Calculated properties

When the (11-20) surface of Zr6AlO in R-3 (12.5 Å film) is calculated with HISS, the DOS within ~0.2 eV of E$_F$ is 0.697 states/eV per atom.
We ran r2SCAN on Ta$_4$VMo in P4/mmm and found that its DOS within ~0.2 eV of E$_F$ is 1.166 states/eV per atom.
When the MnCo$_3$Ga$_4$(1 1 0) surface in P4/mmm (7.9 Å film) is calculated with HSE06, the DOS within ~0.2 eV of E$_F$ is 0.194 states/eV per atom, the spin polarization ratio near the Fermi energy is 10.37 % and the largest single-site spin moment (m$_{max}$) is 4.022 μ_B.
When the ScTaRuFe(1 1 0) surface in F$\bar{4}$3m (4.4 Å film) is calculated with r2SCAN, the DOS within ~0.2 eV of E$_F$ is 1.130 states/eV per atom.
We ran PBEsol on the ε-Ti$_2$N(0 0 1) surface (4.5 Å film) and found that its DOS within ~0.2 eV of E$_F$ is 1.059 states/eV per atom.
We ran r2SCAN on a (10$\bar{1}$0) thin film of BaRh$_2$In (about 12 Å thick (on the ordered crystal's own axes), with Co for the outermost Rh) and found that its DOS within ~0.2 eV of E$_F$ is 0.627 states/eV per atom, its spin polarization ratio near the Fermi energy is -6.84 % and its largest single-site spin moment (m$_{max}$) is 2.062 μ_B.
When the (101) surface of Nb4ZnSi in P4/mcc (5.9 Å film) is calculated with r²SCAN+SOC, the DOS within ~0.2 eV of E$_F$ is 0.860 states/eV per atom.
We ran PBEsol on the Ca$_3$Ga$_2$Ge$_2$(0 1 0) surface in Immm (4.4 Å film) and found that its DOS within ~0.2 eV of E$_F$ is 0.896 states/eV per atom.